Simulation summary

Crystal & Symmetry & System & Theory & Calculated band gap [eV] \\
\hline
CuGaPCl & No. 160 & +4.5% [0001] uniaxial strain & GLLB-SC & 2.38 \\